Simulation summary

Crystal	Symmetry	Case	Functional	Remark	Result
cubic Y2O3	Ia-3	F on O's site next to Zr on Y's site, charge +1, spin 1/2, on the Y site with 6 O at a mean 2.28 Å, about C1 symmetry, nucleus: O with 1 Zr at 2.06 Å and 3 Y at 2.27 to 2.33 Å, 2.06 Å from the atom with the most spin	DD-PBE0 on HSE06 geometries	-	¹⁷O hyperfine coupling (Axx + Ayy + Azz)/3 -11.5 MHz; axial component of the ¹⁷O hyperfine tensor, (A∥ − A_iso)/2 -6.00 MHz; ¹⁷O quadrupolar coupling constant CQ 1.16 MHz; atomic spin population (Voronoi partitioning) 0.073 electrons
amorphous gallium-zinc oxide (1:5 Ga:Zn)	-	O atom (neighbours Ga at 1.84 Å (which has 4 O), Zn at 1.87 Å (3 O), Zn at 1.94 Å (4 O); 2.41 Å from the defect) at an O vacancy (charge +2; the missing O was bonded to 1 Ga and 3 Zn; nearest metals Zn at 2.1 Å, Zn at 2.2 Å, Zn at 2.3 Å, Ga at 2.4 Å and Zn at 3.5 Å), 1 eV broadening, energy scale calibrated to ZnO's measured peak	LAK with a full core hole on r2SCAN geometries	such values missed their lab check; a learned potential made the glass; includes a lasting rearrangement of the glass	O K-edge XANES onset energy at σ = 0.25 Mb 531.92 eV; centre of gravity of the oxygen K-edge X-ray absorption spectrum over 528–548 eV 538.57 eV; X-ray absorption peak energy Ep (O K edge, 1st of 3 peaks) 533.3 eV; hν at the 2nd of 3 O K-edge absorption maxima 535.3 eV; E_peak (O K-edge absorption, peak 3 of 3) 545.8 eV
rutile germanium dioxide	-	Si_Ge–Vac_O pair, in its lowest form at each charge	HSE06	not checked against measurements	ΔEf (q = 0) at a hydrostatic volume change ΔV/V0 = -1.5% -26 meV; ΔEf (q = 0) at a hydrostatic volume change ΔV/V0 = +1.5% 9 meV; formation enthalpy change of the defect in charge state 0 with -2% equibiaxial strain in the (001) plane 208 meV; formation enthalpy change of the defect in charge state 0 with +2% equibiaxial strain in the (001) plane -300 meV; formation energy change ΔE_form of the defect in charge state 0 (uniaxial stress ∥ [100], -1% strain) 34 meV; formation energy change ΔE_form of the defect in charge state 0 (uniaxial stress ∥ [100], +1% strain) -38 meV
clean Al(111)	-	reaction WF5* → WF4* + F* (further dissociation; following WF6 → WF5* + F*; the grafted W is bonded to four Al of the surface), 1.10 nm² cell	rev-vdW-DF2//r2SCAN+rVV10	not checked against measurements; the initial surface has a lower form; the starting surface has a lower form	reaction energy (ΔE_rxn) -0.45 eV
the gas-phase silylation NbI5 + SiH4 → Nb(SiH3)I4 + HI	-	-	ωB97X-D3(BJ)	-	298 K reaction entropy at 1 bar 9.9 J/(mol K)
(0001) face of beta-Si₃N₄ carrying 6.0 NH₂ sites and 6.0 NH sites per nm²	-	band of the Si-N stretch of NH2 bonded to Si (one mode per cell) at the reacting site after the step N-Hf(NH2)(NMe2)2* + NH3 → N-Hf(NH2)2(NMe2)* + HNMe2 (earlier: Hf(NMe2)4 binds at N-H and loses NMe2 as HNMe2, then NH3 replaces the grafted group's NMe2 with NH2, releasing HNMe2), 1.5 nm² cell	rev-vdW-DF2	such values missed their lab check in r2SCAN+rVV10; the product may have lower forms	ν̃_harm 844 cm⁻¹
w-aluminum nitride	-	C_N–Ca_Al pair, charge -1, spin 1/2, about C3v symmetry, nucleus: Al with 4 N at 1.87 to 1.89 Å, 4.16 Å from the atom with the most spin, mean of 6 alike	r2SCAN on HSE06 geometries	-	atomic spin population (Voronoi partitioning) 0.003 electrons
(101) surface of α-cristobalite SiO₂ with 4.9 Q³ silanols/nm²	-	band of the antisymmetric C-H stretch of CH2 bonded to two C (2 modes per cell) at the reacting site after the step O-H* + Ir(MeCp)(chd) → O-Ir(chd)* + MeCpH (chd = 1,3-cyclohexadiene), 1.6 nm² cell	PBEsol	not checked against measurements; the product may have lower forms	surface-normal component of the infrared intensity per cell 4.9 km/mol
amorphous In₂O₃	-	O atom (bonded to 3 In; 3.84 Å from the defect) at an O vacancy (charge 0; the missing O was bonded to 4 In; nearest metals In at 1.7 Å, In at 2.0 Å, In at 2.3 Å, In at 2.7 Å and In at 3.4 Å)	r²SCAN	not checked against measurements; a learned potential made the glass; with the core hole its sign may differ	O 1s binding energy shift without final-state effects, relative to the O average in the defect-free film 0.21 eV; O 1s BE shift (initial state only, same atom, defective minus pristine) 0.17 eV
clean Pt(111)	-	ordered monolayer of the amine C10H6F17N (R-NH2 → RNH2*, R = 1H,1H,2H,2H-perfluorodecyl), 3.75 molecules per nm², 1 per cell	r2SCAN+rVV10 on rev-vdW-DF2 geometries	this kind of calculation missed its lab check; such changes were mostly too negative	work function change upon coating -2.12 eV
aqueous reaction of the OH⁻ ion with MoO₂(OH)-NHMoO₂OH (a model cluster for the oxidised surface of molybdenum nitride) that breaks the Mo–N bond	-	3 further explicit waters, etchant at 1 mol/L, hydrolysis	LC-ωPBE-D3(BJ)/SMD//B3LYP-D4	this method missed its lab check; the change with temperature is unreliable; the metal has fewer neighbors than in many solids, so may react far more easily than its film; the metal may hold too few waters; ωB97M-V's barriers on metals are below measured ones; forms with a further bridge, which can be much lower, were left out	log10 of the reaction rate per bond in 1/s from the Eyring equation at 80 °C with 1 M etchant 12.3
F-terminated m-HfO₂(1̄11) (18.3 F nm⁻²)	-	surface Hf atom (bonded to 3 O and 4 F, and to F of the adsorbate; 2.2 Å below the adsorbate-free surface's top heavy atom) beside intact adsorbed WF6, coverage 0.76 per nm²	r2SCAN ΔSCF on r2SCAN+rVV10 geometries	its lab check passed, but had no case like this; the surface is metastable, as it has a lower form; a bond of the surface opens; less sure for a transition metal in a compound	Hf 4f7/2 binding energy shift relative to the substrate peak 1.09 eV; initial-state component of the Hf 4f7/2 binding energy shift with respect to the substrate line 0.82 eV; final-state contribution to the Hf 4f7/2 core-level shift relative to the substrate peak 0.27 eV